Calculations on Cd3Se2Te (Cmc21) (-3.6% uniaxial strain along [100]) with PET-OMAD-S+D3(BJ) (machine-learned potential) yield a lowest zone-centre optic mode frequency (negative when imaginary) of 25.04 cm^-1. With MACE-MPA-0 (machine-learned potential), we obtain for Cu2 Ga1 In1 O4 (P3̄m1, no. 164) a lowest zone-centre optic mode frequency (negative when imaginary) of 44.72 cm^-1. With PET-OMAD-S+D3(BJ) (machine-learned potential), we obtain for Ga1 P2 Y1 (P4̄m2, no. 115) a lowest zone-centre optic mode frequency (negative when imaginary) of 50.07 cm^-1. With SevenNet-l3i5 (machine-learned potential), we obtain for Mo2 W1 (Fmmm, no. 69) (-0.75% biaxial strain in the (001) plane) a lowest zone-centre optic mode frequency (negative when imaginary) of 81.94 cm^-1.